V_O + F near the interface of m-HfO2(001) on amorphous SiO2, 0.6 Å deep in a-SiO2, measured from interface 1; HSE (remark: one site in one model; a metastable level; includes a wider rearrangement of the stack; its depth differs with its charge; this method missed its lab check); 0/-1 transition energy with respect to the valence-band top of monoclinic HfO2: 4.64 eV